According to r²SCAN+rVV10, matlockite-type BaBrF (P4/nmm) has a rms displacement along one axis at 298 K (Ba) of 0.100 Å, a rms displacement along one axis at 298 K (Br) of 0.118 Å and a rms displacement along one axis at 298 K (F) of 0.115 Å.
At the r2SCAN level, Ca2N2Zn (I4/mmm) shows a rms displacement along one axis at 298 K (Ca) of 0.079 Å, a rms displacement along one axis at 298 K (Zn) of 0.085 Å and a rms displacement along one axis at 298 K (N) of 0.085 Å.
At the r²SCAN+rVV10 level, GaSeSi (R-3m) shows a rms displacement along one axis at 298 K (Ga) of 0.100 Å, a rms displacement along one axis at 298 K (Si) of 0.091 Å and a rms displacement along one axis at 298 K (Se) of 0.097 Å.
At the r2SCAN level, As4Ca5P4 (C2/m) shows a rms displacement along one axis at 298 K (Ca) of 0.108 Å, a rms displacement along one axis at 298 K (As) of 0.089 Å and a rms displacement along one axis at 298 K (P) of 0.087 Å.
At the r2SCAN level, Ca3O7Ru2 (Cmc21) shows a rms displacement along one axis at 298 K (Ca) of 0.084 Å, a rms displacement along one axis at 298 K (Ru) of 0.055 Å and a rms displacement along one axis at 298 K (O) of 0.084 Å.
According to r²SCAN+rVV10, Ag6TaVS8 (P-4m2) has a rms displacement along one axis at 298 K (Ag) of 0.194 Å, a rms displacement along one axis at 298 K (Ta) of 0.113 Å, a rms displacement along one axis at 298 K (V) of 0.114 Å and a rms displacement along one axis at 298 K (S) of 0.150 Å.
According to r2SCAN, GaO (P41212) has a rms displacement along one axis at 298 K (Ga) of 0.082 Å and a rms displacement along one axis at 298 K (O) of 0.103 Å.
According to r²SCAN+rVV10, Ga4BiAs3 (Amm2) has a rms displacement along one axis at 298 K (Ga) of 0.103 Å, a rms displacement along one axis at 298 K (Bi) of 0.103 Å and a rms displacement along one axis at 298 K (As) of 0.092 Å.
At the r²SCAN+rVV10 level, NdRbS2 (R-3m) shows a rms displacement along one axis at 298 K (Rb) of 0.125 Å, a rms displacement along one axis at 298 K (Nd) of 0.089 Å and a rms displacement along one axis at 298 K (S) of 0.096 Å.
At the r2SCAN level, Pu2(CN2)3 (C2/m) shows a rms displacement along one axis at 298 K (Pu) of 0.077 Å, a rms displacement along one axis at 298 K (C) of 0.092 Å and a rms displacement along one axis at 298 K (N) of 0.105 Å.
According to r²SCAN+rVV10, CsErS2 (R-3m) has a rms displacement along one axis at 298 K (Cs) of 0.122 Å, a rms displacement along one axis at 298 K (Er) of 0.085 Å and a rms displacement along one axis at 298 K (S) of 0.090 Å.
At the r2SCAN level, AsAuSi (C2) shows a rms displacement along one axis at 298 K (Au) of 0.081 Å, a rms displacement along one axis at 298 K (Si) of 0.082 Å and a rms displacement along one axis at 298 K (As) of 0.081 Å.
At the r2SCAN level, Ca6NbO8 (Fm-3m) shows a rms displacement along one axis at 298 K (Ca) of 0.075 Å, a rms displacement along one axis at 298 K (Nb) of 0.059 Å and a rms displacement along one axis at 298 K (O) of 0.077 Å.
According to r2SCAN, BaO6PtTe (P312) has a rms displacement along one axis at 298 K (Ba) of 0.091 Å, a rms displacement along one axis at 298 K (Pt) of 0.066 Å, a rms displacement along one axis at 298 K (Te) of 0.067 Å and a rms displacement along one axis at 298 K (O) of 0.092 Å.
At the r2SCAN level, MoP (I41md) shows a rms displacement along one axis at 298 K (Mo) of 0.053 Å and a rms displacement along one axis at 298 K (P) of 0.059 Å.
At the r2SCAN level, Sr3In11 (Immm) shows a rms displacement along one axis at 298 K (Sr) of 0.129 Å and a rms displacement along one axis at 298 K (In) of 0.141 Å.